Computed values

## BeSe (P63/mmc)
TASK results
calculated TASK band gap indirectness (E_dir − Eg): 2.47 eV

## defect chalcopyrite CdAl2Se4 (I-4)
TASK results
calculated TASK band gap indirectness (E_dir − Eg): 0.00 eV

## Ti3WN6 (Cmc21)
TASK results
calculated TASK band gap indirectness (E_dir − Eg): 0.28 eV

## ZnAs (Pbca)
TASK results
calculated TASK band gap indirectness (E_dir − Eg): 0.41 eV

## CaSnN2 (Pna21)
TASK results
calculated TASK band gap indirectness (E_dir − Eg): 0.00 eV

## LuTiSbO6 (P312)
TASK results
calculated TASK band gap indirectness (E_dir − Eg): 0.04 eV

## triclinic Ba5Mo2N7 (P-1, no. 2)
TASK results
calculated TASK band gap indirectness (E_dir − Eg): 0.00 eV

## trigonal Cs2In6Ge3Te14 (P-3m1, no. 164)
TASK results
calculated TASK band gap indirectness (E_dir − Eg): 0.37 eV

## ZnIn2SnO6 (R3)
TASK results
calculated TASK band gap indirectness (E_dir − Eg): 0.06 eV

## rhombohedral ScInTe3 (R3m, no. 160)
TASK results
calculated TASK band gap indirectness (E_dir − Eg): 0.20 eV

## tetragonal LiHgPO4 (P-421m, no. 113)
TASK results
calculated TASK band gap indirectness (E_dir − Eg): 0.65 eV

## CdP2 (Pna21)
TASK results
calculated TASK band gap indirectness (E_dir − Eg): 0.29 eV

## Sr3TiO5 (I4/mcm)
TASK results
calculated TASK band gap indirectness (E_dir − Eg): 0.02 eV

## In3PTe3 (Pmn21)
TASK results
calculated TASK band gap indirectness (E_dir − Eg): 0.00 eV

## Mo2SeS3 (P3m1)
TASK results
calculated TASK band gap indirectness (E_dir − Eg): 0.50 eV

## monoclinic HgCd2S3 (Cc, no. 9)
TASK results
calculated TASK band gap indirectness (E_dir − Eg): 0.00 eV

## rhombohedral Mg3In2S6 (R3, no. 146)
TASK results
calculated TASK band gap indirectness (E_dir − Eg): 0.00 eV

## LiAlTe2 (I-42d)
TASK results
calculated TASK band gap indirectness (E_dir − Eg): 0.02 eV

## monoclinic Cu2CdSnSeS3 (Cm, no. 8)
TASK results
calculated TASK band gap indirectness (E_dir − Eg): 0.00 eV

## rhombohedral KZn2(BO3)F2 (R32, no. 155)
TASK results
calculated TASK band gap indirectness (E_dir − Eg): 0.44 eV

## monoclinic Sc4TeS5 (C2/m, no. 12)
TASK results
calculated TASK band gap indirectness (E_dir − Eg): 0.00 eV

## tetragonal CuIn2AsTe2 (I-4m2, no. 119)
TASK results
calculated TASK band gap indirectness (E_dir − Eg): 0.00 eV

## orthorhombic Cu2ZnSiS4 (Pmn21, no. 31)
TASK results
calculated TASK band gap indirectness (E_dir − Eg): 0.00 eV

## rhombohedral Sc3InS6 (R3, no. 146)
TASK results
calculated TASK band gap indirectness (E_dir − Eg): 0.39 eV

## wurtz-stannite Li2CdGeO4
TASK results
calculated TASK band gap indirectness (E_dir − Eg): 0.17 eV

## tetragonal CdAs2 (I4122, no. 98)
TASK results
calculated TASK band gap indirectness (E_dir − Eg): 0.86 eV

## dimorphite (As4S3)
TASK results
calculated TASK band gap indirectness (E_dir − Eg): 0.00 eV

## tetragonal SnS2 (P42/nmc, no. 137)
TASK results
calculated TASK band gap indirectness (E_dir − Eg): 0.04 eV

## orthorhombic CaTi2O5 (Cmcm, no. 63)
TASK results
calculated TASK band gap indirectness (E_dir − Eg): 0.05 eV

## chalcopyrite BeSiAs2 (I-42d)
TASK results
calculated TASK band gap indirectness (E_dir − Eg): 0.03 eV

## BaCdSe2 (Pnma)
TASK results
calculated TASK band gap indirectness (E_dir − Eg): 0.00 eV

## NbFeSb (F-43m)
TASK results
calculated TASK band gap indirectness (E_dir − Eg): 0.67 eV